Computed values

PBEsol predicts that the band of the Si-O stretch of OH bonded to Si (mixed with the bend of OH bonded to Si; the higher in wavenumber of 2 such; one mode per cell) at the reacting site before the step O-H* + O-Ru(C5H5)* → (O)2Ru* + CpH (earlier: RuCp2 binds at O-H and loses Cp as CpH) on OH-terminated amorphous SiO₂ (4.1 OH nm⁻²) (1.5 nm² supercell) (remark: not checked against measurements; one small patch, and a learned potential made the glass; rough, from few k-points) has an infrared intensity per cell, sum of the two in-plane polarizations of 53 km/mol.